Calculations on Cu2AgSr [R-3m] with mBEEF yield a formation energy from the elements of -0.1 eV per atom.
Calculations on barium monoferrite (Fe2BaS4) [I4/m] with HSE06 yield a calculated smallest direct gap of 2.726 eV and a largest local magnetic moment (spin contribution) of 3.674 μ_B.